Within rev-vdW-DF2//r2SCAN+rVV10, the etch step (*Si)SiF3 + HF(g) → *SiH + SiF4(g) (HF breaking the last Si-Si back bond; once the site has reacted with 2 HF) on Si(111) with a full layer of H, one on each top Si atom (surface unit cell of 1.15 nm²) (remark: not checked against measurements) is found to have an adsorption energy before reaction (negative if bound) of -0.21 eV, a reaction energy (from the separated reactants to the separated products) of -1.59 eV, a reaction energy (from the separated reactants to the adsorbed products, before desorption) of -1.83 eV and a desorption energy of the gaseous product of 0.24 eV.
Within ωB97M-V//r2SCAN+rVV10 with a CCSD(T) cluster correction, the ligand transfer F* + Ga(CH3)3 → CH3* + GaF(CH3)2, which hands CH3 to a top Si atom (originally bonded to 3 O and 1 F) on (101) surface of α-cristobalite SiO2 with 4.9 F/nm² (surface unit cell of 1.63 nm²) (remark: not checked against measurements) is found to have an adsorption energy before reaction (negative if bound) of -0.40 eV, a reaction energy (from the separated reactants to the separated products) of 0.10 eV, a reaction energy (from the separated reactants to the adsorbed products, before desorption) of -0.26 eV and a desorption energy of the gaseous product of 0.37 eV.
The reaction Si2H6(g) → SiH3* + SiH3* (dissociative adsorption) at the two atoms of one dimer (bare Ge and bare Ge) on Ge(001)-(2×1) with all other surface sites capped by H (surface cell area 2.56 nm²) was studied in HSE06-D3(BJ)//r2SCAN+rVV10 (remark: not checked against measurements), where its adsorption energy before reaction (negative if bound) equals -0.58 eV and its reaction energy (from the separated reactants to the product) equals -2.29 eV.
The reaction N-HfCl3* + NH3 → N-HfCl2(NH2)* + HCl (co-reactant's ligand exchange; following N-H* + HfCl4 → N-HfCl3* + HCl; the grafted Hf is bonded to one N and three NH2 of the surface) on β-Si3N4 (0001) surface with NH2 and NH densities of 6.0 and 6.0 nm⁻², respectively (surface cell area 1.50 nm²) was studied in ωB97M-V//r2SCAN+rVV10 (remark: not checked against measurements), where its adsorption energy before reaction (negative if bound) equals -0.49 eV, its reaction energy (from the separated reactants to the separated products) equals 1.22 eV, its reaction energy (from the separated reactants to the adsorbed products, before desorption) equals 0.77 eV and its desorption energy of the gaseous product equals 0.45 eV.
The etch step (*Ge)2SiCl2 + HCl(g) → (*Ge)SiCl3 + *GeH (HCl breaking the Si-Ge back bond; once the site has reacted with 1 HCl) on Cl/Si0.5Ge0.5(100)-(2×1) at a coverage of one Cl on each dimer atom (reacting Si: initial d(Si-Cl) = 2.05, 2.07 Å, d(Si-Ge) = 2.40, 2.41 Å, 2.41 Å bond broken, 1.22 nm² supercell) was studied in HSE06-D3(BJ)//r2SCAN+rVV10 with a ωB97M-V cluster correction (remark: not checked against measurements; includes the strain of a crowded layer; one random arrangement of the alloy), where its adsorption energy before reaction (negative if bound) equals -0.17 eV.
The reaction O-H* + MoO2Cl2 → O-MoO2Cl* + HCl (first ligand exchange) on hydroxylated monoclinic HfO2(-111), with 2.3 terminal OH and 2.3 bridging OH per nm² (1.31 nm² cell) was studied in HSE06-D3(BJ)//r2SCAN+rVV10 (remark: not checked against measurements), where its adsorption energy before reaction (negative if bound) equals -2.36 eV, its reaction energy (from the separated reactants to the separated products) equals -1.42 eV, its reaction energy (from the separated reactants to the separated products, at the best site found) equals -1.87 eV, its reaction energy (from the separated reactants to the adsorbed products, before desorption) equals -2.04 eV and its desorption energy of the gaseous product equals 0.62 eV.
Within HSE06-D3(BJ)//r2SCAN+rVV10, the etch step (*Si)3CH + H2O(g) → (*Si)3C(OH) + H2(g) (H2O replacing H) on H-terminated 4H-SiC(000-1) (one H per surface C atom) (0.98 nm² supercell) (remark: not checked against measurements; on the hexagonally stacked one of this polytype's two terraces) is found to have an adsorption energy before reaction (negative if bound) of -0.16 eV, a reaction energy (from the separated reactants to the separated products) of 1.55 eV, a reaction energy (from the separated reactants to the adsorbed products, before desorption) of 1.48 eV and a desorption energy of the gaseous product of 0.07 eV.